{"formula": "initially adsorbate-free Cu(110) slab with S added at an areal density of 8.4 nm⁻²", "case": "recoil ejection of S from the surface, single recoil event of 6.292 eV, outermost S knocked outward at 0° to the surface normal, 4 S-Cu bonds to the substrate, 0.72 nm² supercell at 0 K", "xc": "r²SCAN molecular dynamics", "normal kinetic energy of the S atom at 96.49 fs [eV]": 0.52, "normal kinetic energy of the S atom at 133.91 fs [eV]": 0.27}